Computed values

Q: What does HSE06 give for Pt₄AuSn(001) (P2₁/m) (6.9 Å thick film)?
A: The E_vac − EF is 5.20 eV.

Q: What does r2SCAN give for the (110) surface of MgFeRhPt (F-43m) (6.4 Å film)?
A: The mean nearest-neighbour distance is 2.584 angstrom, the vertical distance between the film's topmost and bottommost nuclei is 4.956 angstrom and the minimum atomic pair distance r_min is 2.519 angstrom.

Task: estimate the HISS result for the (100) surface of EuHBr (P4/nmm) (6.1 Å film).
Answer: electron affinity (EA) 1.46 eV

Q: What does HSE06 give for Cd₅Se₂Te₃(100) (Imm2) (4.5 Å thick film)?
A: The theoretical minimum vertical band gap is 2.741 eV.

Task: estimate the r2SCAN result for Y₃Cu₂ (Cmmm).
Answer: mean atomic volume 24.2 Å³ per atom

Q: What does TASK give for Be₂HgZnSe₄(010) (Cm) (9.7 Å thick film)?
A: The theoretical minimum vertical band gap is 2.609 eV.

Task: estimate the PBEsol result for Cr₄FeAl₆ (Immm) (remark: not the ground state).
Answer: avg. distance from Cr to its 8 NNs 2.584 angstrom

Q: What does r2SCAN give for the neutral point defect Zr_In (next to 6 In, 4 Ti and 2 Zr) in ZrTi₂In₅ (I4/mmm) (32-atom simulation cell, with respect to the elemental phases)?
A: The defect formation enthalpy ΔHf is 0.52 eV.

Task: estimate the r²SCAN+D3(BJ) result for Zr₂TiV₃N₈ (Cm).
Answer: theoretical electronic band gap 0.00 eV

Task: estimate the r²SCAN+SOC result for Ti substituting for Y (14-fold site) in MgY4Rh5 (P4/mmm) (1 in 16).
Answer: N(E) within ~0.4 eV of EF 0.418 states/eV per atom

Task: estimate the r2SCAN result for the point defect La_Ti in TiGaF₅ (C2/c) (substituted fraction x = 1/4).
Answer: total spin magnetic moment of the cell 1 μB and max. atomic spin moment ms 0.480 μB

Task: estimate the r²SCAN+rVV10 result for the point defect Mg_Ti in TiWMn₄ (F-43m) (substituted fraction x = 1/4).
Answer: N(E) within ~0.4 eV of EF 1.257 states/eV per atom

Task: estimate the HISS result for a freestanding sheet of YClBr₂ (C2/m) (2-layer).
Answer: theoretical electronic band gap 5.83 eV

Task: estimate the r²SCAN+D3(BJ) result for VPdAu(110) (I4mm) (13.6 Å thick film).
Answer: magnetic moment 0.76 Bohr magnetons per atom

Q: What does r²SCAN+D3(BJ) give for a sheet of MoReSe4 (Cm) (1 layer)?
A: The mean nearest-neighbour distance is 2.508 angstrom, the thickness between the outermost atoms is 3.539 angstrom, the lattice parameter a is 3.235 angstrom and the unit-cell edge length b is 5.767 angstrom.

Task: estimate the mBJ result for In₃AlP₂Sb₂ (Cmm2).
Answer: theoretical electronic band gap 0.72 eV